crystal & space group & method & formation energy [eV per atom] & expt. \\
\hline
Y3SbAs2 & P-3m1 & r²SCAN+rVV10 & -1.67 & - \\
Sr3N2 (strontium nitride) & No. 206 & DFT-r2SCAN & -0.66 & Sr3N2 (phase not stated): formation enthalpy = -93.4 kcal/mol (298 K) \\